{"compound": "Mg4NbPd5", "space_group": "P4/mmm", "system": "(110) surface, 8.3 Å film", "method": "HSE06 hybrid DFT", "average DOS within approximately ±0.2 eV of the Fermi level [states/eV per atom]": 0.422}
{"compound": "Y3Si2", "space_group": "P4/mbm", "system": "neutral He interstitial, 30-atom cell", "method": "HSE06 hybrid DFT", "average DOS within approximately ±0.4 eV of the Fermi level [states/eV per atom]": 0.621}
{"compound": "L21 CuRh₂Sn(110) surface", "system": "6.5 Å film", "method": "DFT (PBEsol)", "average DOS within approximately ±0.2 eV of the Fermi level [states/eV per atom]": 0.891}
{"compound": "SrRuCuO5", "space_group": "C2/c", "method": "DFT (PBEsol)", "average DOS within approximately ±0.4 eV of the Fermi level [states/eV per atom]": 0.657}
{"compound": "Ag₉GaIn₂", "space_group": "P4/mmm, no. 123", "method": "r2SCAN meta-GGA", "unit cell dimension a [Å]": 4.147, "unit cell dimension c [Å]": 12.48}
{"compound": "Ca3MgMo4O16", "space_group": "C2", "method": "MACE-MPA-0 (machine-learned potential)", "volume [Å3/atom]": 12.9}
{"compound": "AlN₆Sc₄Y", "space_group": "C2/m, no. 12", "system": "neutral antisite Al on the Sc sublattice (Al_Sc) (site 2 of 2), 36-atom cell", "method": "r2SCAN meta-GGA", "remark": "doubtful: the cells may differ in a second way, such as a distortion that only some of them made, so their differences needn't come from the stated change", "max. displacement of host atoms [Å]": 0.163}
{"compound": "MgLa2Pd3As4", "space_group": "P-4m2", "system": "Cd substituting for Mg, 1 in 4", "method": "r2SCAN+SOC", "average DOS within approximately ±0.4 eV of the Fermi level [states/eV per atom]": 0.327}
{"compound": "As₂AuCs₃K₂", "system": "(112̄0)-cut slab, about 9 Å thick (on the ordered crystal's own axes), with Ag for the outermost Au", "method": "DFT (PBEsol)", "E_vac − E_VBM [eV]": 2.44}
{"compound": "BaF₂Sr", "space_group": "R3̄m, no. 166", "method": "DFT (PBEsol)", "Debye temperature from elastic constants [K]": 222.4}
{"compound": "MoSe₄Ti", "system": "As incorporated on the Se sublattice (As_Se) (next to 1 Mo and 2 Ti) in a sheet, 12.5% As", "method": "r2SCAN+rVV10", "remark": "doubtful", "workfunction [eV]": 5.62}
{"compound": "Ge₂Nb₂Ni(001) surface", "space_group": "C2/m, no. 12", "system": "8.2 Å film", "method": "r2SCAN meta-GGA", "workfunction [eV]": 4.09}
{"compound": "Ni₄Pd₃Pt", "space_group": "I4/mmm, no. 139", "method": "r2SCAN meta-GGA", "unit cell dimension a [Å]": 3.816, "unit cell dimension c [Å]": 14.23, "mass per unit volume [g/cc]": 12.01, "mean nearest-neighbour (NN) spacing [Å]": 2.605, "closest atom–atom distance [Å]": 2.605}
{"compound": "AsFeNi", "space_group": "P31m, no. 157", "method": "r2SCAN meta-GGA", "remark": "not the ground state", "unit cell dimension a [Å]": 5.974, "unit cell dimension c [Å]": 3.745}
{"compound": "MnS₃Zr(100) surface", "space_group": "P2₁/m, no. 11", "system": "13.9 Å film", "method": "DFT (PBEsol)", "average DOS within approximately ±0.2 eV of the Fermi level [states/eV per atom]": 0.377, "DOS spin polarization near EF [%]": 27.38, "highest spin magnetic moment among all atomic sites [Bohr magnetons]": 4.074}
{"compound": "W2SSe2Te", "space_group": "P3m1", "system": "neutral Se vacancy (site 1 of 2), 24-atom cell, from the pure elements", "method": "SevenNet-0+D3(BJ) (machine-learned potential)", "energy of formation [eV]": 2.95}
{"compound": "Ni6ZnAl8", "space_group": "R-3", "system": "neutral O interstitial, 60-atom cell, from the pure elements", "method": "r2SCAN meta-GGA", "energy of formation [eV]": -1.90}
{"compound": "MgCd3STe3", "space_group": "P3m1", "method": "PET-MAD-S 1.6 (machine-learned potential)", "G_Hill [GPa]": 13.37, "polycrystalline Young's modulus (Hill) [GPa]": 36.21, "single-crystal elastic constant C11 [GPa]": 59.89, "single-crystal elastic constant C12 [GPa]": 32.88, "single-crystal elastic constant C13 [GPa]": 28.94, "single-crystal elastic constant C33 [GPa]": 70.89}
{"compound": "C₂Cr₂MoNb", "space_group": "P4mm, no. 99", "method": "r2SCAN meta-GGA", "volume [Å3/atom]": 11.2}
{"compound": "AlCaMg", "space_group": "C2/m, no. 12", "system": "neutral Al vacancy (V_Al), 36-atom cell", "method": "OFR2", "average DOS within approximately ±0.4 eV of the Fermi level [states/eV per atom]": 0.560}
{"compound": "Al₂MoTi(010) surface", "space_group": "Imm2, no. 44", "system": "6.3 Å film", "method": "HSE03", "remark": "doubtful: the average over energy may be far from the value at the Fermi level itself, and can even change the other way", "average DOS within approximately ±0.2 eV of the Fermi level [states/eV per atom]": 0.572}
{"compound": "Rh2O3(II)-type Fe₂O₃", "system": "C incorporated on the O sublattice (C_O) (site 1 of 2), 1 in 24", "method": "r2SCAN meta-GGA", "highest spin magnetic moment among all atomic sites [Bohr magnetons]": 3.974}
{"compound": "CrMn₃Mo₂", "space_group": "R3̄m, no. 166", "system": "W incorporated on the Mo sublattice (W_Mo), 1 in 8", "method": "mBEEF", "remark": "doubtful", "average DOS within approximately ±0.4 eV of the Fermi level [states/eV per atom]": 0.972, "DOS spin polarization near EF [%]": -13.38, "cell spin magnetic moment [Bohr magnetons]": 19.68, "highest spin magnetic moment among all atomic sites [Bohr magnetons]": 2.472}
{"compound": "Al₂CuLaNi", "space_group": "P4/nmm, no. 129", "method": "SevenNet-0 (machine-learned potential)", "single-crystal elastic constant C44 [GPa]": 26.46, "Poisson's ratio (Hill)": 0.380, "aggregate compressional wave velocity VP [km/s]": 4.518, "aggregate shear-wave velocity VS [km/s]": 1.988, "Debye temperature from elastic constants [K]": 254.0}
{"compound": "Ga₄O₇Sr", "space_group": "Pmn2₁, no. 31", "system": "neutral Sr interstitial (Srᵢ), 48-atom cell, from the pure elements", "method": "r2SCAN meta-GGA", "energy of formation [eV]": -0.09}
{"compound": "RuW₃", "space_group": "Pm3̄n, no. 223", "system": "vanadium incorporated on the W sublattice, 1 in 24", "method": "MS0", "average DOS within approximately ±0.4 eV of the Fermi level [states/eV per atom]": 0.916}
{"compound": "Hg2Zn3Se4Te", "space_group": "Imm2", "system": "(010) surface, 4.2 Å film", "method": "r2SCAN meta-GGA", "mean nearest-neighbour (NN) spacing [Å]": 2.465, "film thickness t from the outermost nuclear positions [Å]": 3.053, "closest atom–atom distance [Å]": 2.368}
{"compound": "Ge₂Si₃", "space_group": "Imma, no. 74", "system": "neutral Ge vacancy (V_Ge) (next to 2 Ge and 2 Si), 50-atom cell, Ge-rich", "method": "r2SCAN-L", "remark": "doubtful: it includes the strain energy of another functional's geometry", "energy of formation [eV]": 3.19}
{"compound": "AgCs₂S₄V(010) surface", "space_group": "Fddd, no. 70", "system": "10.5 Å film", "method": "HSE06 hybrid DFT", "surface energy σ [J/m2]": 0.21}
{"compound": "MoTa₆W", "space_group": "I4/mmm, no. 139", "method": "DFT (PBEsol)", "average DOS within approximately ±0.4 eV of the Fermi level [states/eV per atom]": 1.071}
{"compound": "PdSe(112̄0) surface", "space_group": "R3m, no. 160", "system": "21.2 Å film", "method": "rMS-RPBEl", "calculated energy gap [eV]": 0.00, "lab value": "PdSe (B34, P42/m): band gap 0.2 eV (polycrystal, thermal gap, n-type)"}
{"compound": "In₂S₃", "space_group": "P1̄, no. 2", "method": "HISS", "calculated largest eigenvalue gap in the neighborhood of the Fermi level [eV]": 2.720, "calculated gap between the highest occupied and lowest unoccupied levels [eV]": 2.720, "lab value": "In2S3 (I41/amd): band gap 2.1 eV"}